{"formula": "tetragonal KLi₂AsS₄", "sg": "No. 121", "xc": "r2SCAN", "average Bader volume per K atom [Å3]": 19.9, "average Bader volume per Li atom [Å3]": 4.1, "average Bader volume per As atom [Å3]": 14.0, "average Bader volume per S atom [Å3]": 34.3}
{"formula": "hexagonal Ti₃Ni₂RhGa₃", "sg": "No. 189", "xc": "r2SCAN", "average Bader volume per Ti atom [Å3]": 10.3, "average Bader volume per Ni atom [Å3]": 16.0, "average Bader volume per Rh atom [Å3]": 18.1, "average Bader volume per Ga atom [Å3]": 15.0}
{"formula": "tetragonal Ca₂MgPt₃Zn₄", "sg": "No. 115", "xc": "r2SCAN", "average Bader volume per Ca atom [Å3]": 13.6, "average Bader volume per Mg atom [Å3]": 6.5, "average Bader volume per Pt atom [Å3]": 28.7, "average Bader volume per Zn atom [Å3]": 17.0}
{"formula": "monoclinic Ti₅Ta₄Nb", "sg": "No. 12", "xc": "r2SCAN", "average Bader volume per Ti atom [Å3]": 13.5, "average Bader volume per Ta atom [Å3]": 22.5, "average Bader volume per Nb atom [Å3]": 19.6}
{"formula": "Nb3NiAl3Si2", "sg": "P-62m", "xc": "r2SCAN", "average Bader volume per Nb atom [Å3]": 15.4, "average Bader volume per Ni atom [Å3]": 21.9, "average Bader volume per Al atom [Å3]": 7.0, "average Bader volume per Si atom [Å3]": 21.3}
{"formula": "Sc7GeS5", "sg": "Cmcm", "xc": "r2SCAN", "average Bader volume per Sc atom [Å3]": 12.0, "average Bader volume per Ge atom [Å3]": 33.6, "average Bader volume per S atom [Å3]": 24.7}
{"formula": "orthorhombic Mo₂RhB₂", "sg": "No. 71", "xc": "r2SCAN", "average Bader volume per Mo atom [Å3]": 12.8, "average Bader volume per Rh atom [Å3]": 14.3, "average Bader volume per B atom [Å3]": 7.9}
{"formula": "Y4GeSb2Se", "sg": "P2/m", "xc": "r2SCAN+rVV10", "average Bader volume per Y atom [Å3]": 16.5, "average Bader volume per Ge atom [Å3]": 35.9, "average Bader volume per Sb atom [Å3]": 40.5, "average Bader volume per Se atom [Å3]": 33.5}
{"formula": "C4H8Br2N4", "sg": "P21/c", "xc": "r2SCAN+rVV10", "average Bader volume per C atom [Å3]": 8.7, "average Bader volume per H atom [Å3]": 4.9, "average Bader volume per N atom [Å3]": 13.2, "average Bader volume per Br atom [Å3]": 38.4}
{"formula": "monoclinic Ca₃Cu₂Sn₃", "sg": "No. 12", "xc": "r2SCAN", "average Bader volume per Ca atom [Å3]": 15.0, "average Bader volume per Cu atom [Å3]": 19.8, "average Bader volume per Sn atom [Å3]": 36.4}
{"formula": "monoclinic BaSr₃Ag₂", "sg": "No. 12", "xc": "r2SCAN", "average Bader volume per Ba atom [Å3]": 40.2, "average Bader volume per Sr atom [Å3]": 42.0, "average Bader volume per Ag atom [Å3]": 43.9}
{"formula": "monoclinic Ba₃MgAu", "sg": "No. 12", "xc": "r2SCAN", "average Bader volume per Ba atom [Å3]": 42.1, "average Bader volume per Mg atom [Å3]": 57.1, "average Bader volume per Au atom [Å3]": 41.5}
{"formula": "orthorhombic LaRu₂AsN", "sg": "No. 63", "xc": "r2SCAN", "average Bader volume per La atom [Å3]": 19.4, "average Bader volume per Ru atom [Å3]": 16.6, "average Bader volume per As atom [Å3]": 16.8, "average Bader volume per N atom [Å3]": 11.5}
{"formula": "orthorhombic Sr₃PtZn₂", "sg": "No. 62", "xc": "r2SCAN", "average Bader volume per Sr atom [Å3]": 24.1, "average Bader volume per Pt atom [Å3]": 35.4, "average Bader volume per Zn atom [Å3]": 37.9}
{"formula": "cubic Ga₃Sn", "sg": "No. 225", "xc": "r2SCAN", "average Bader volume per Ga atom [Å3]": 19.5, "average Bader volume per Sn atom [Å3]": 24.2}
{"formula": "tetragonal Zr₂RhAu", "sg": "No. 123", "xc": "r2SCAN", "average Bader volume per Zr atom [Å3]": 14.3, "average Bader volume per Rh atom [Å3]": 21.8, "average Bader volume per Au atom [Å3]": 24.4}
{"formula": "YSc2CBi", "sg": "P4/mmm", "xc": "r2SCAN", "average Bader volume per Y atom [Å3]": 16.0, "average Bader volume per Sc atom [Å3]": 12.7, "average Bader volume per C atom [Å3]": 19.1, "average Bader volume per Bi atom [Å3]": 42.6}
{"formula": "RbAgNpCl6", "sg": "P-31c", "xc": "r2SCAN+U", "average Bader volume per Rb atom [Å3]": 29.1, "average Bader volume per Ag atom [Å3]": 19.8, "average Bader volume per Np atom [Å3]": 18.4, "average Bader volume per Cl atom [Å3]": 33.9}
{"formula": "InCmCl6", "sg": "C2", "xc": "r2SCAN+rVV10", "average Bader volume per In atom [Å3]": 13.5, "Bader basin volume averaged over Cm sites [Å3]": 19.3, "average Bader volume per Cl atom [Å3]": 32.4}
{"formula": "La2Ni3IrSi4", "sg": "P-4m2", "xc": "r2SCAN", "average Bader volume per La atom [Å3]": 19.6, "average Bader volume per Ni atom [Å3]": 14.4, "average Bader volume per Ir atom [Å3]": 22.9, "average Bader volume per Si atom [Å3]": 14.7}
{"formula": "WMnB", "sg": "C2/m", "xc": "r2SCAN", "average Bader volume per W atom [Å3]": 14.7, "average Bader volume per Mn atom [Å3]": 10.7, "average Bader volume per B atom [Å3]": 8.0}
{"formula": "hexagonal MgNi₆Si₄", "sg": "No. 187", "xc": "r2SCAN", "average Bader volume per Mg atom [Å3]": 5.6, "average Bader volume per Ni atom [Å3]": 12.5, "average Bader volume per Si atom [Å3]": 12.9}
{"formula": "RuOsTe4", "sg": "P2/m", "xc": "r2SCAN", "average Bader volume per Ru atom [Å3]": 17.8, "average Bader volume per Os atom [Å3]": 19.8, "average Bader volume per Te atom [Å3]": 25.4}
{"formula": "orthorhombic Li₂AgZnF₈", "sg": "No. 65", "xc": "r2SCAN", "average Bader volume per Li atom [Å3]": 3.0, "average Bader volume per Ag atom [Å3]": 11.5, "average Bader volume per Zn atom [Å3]": 8.4, "average Bader volume per F atom [Å3]": 13.5}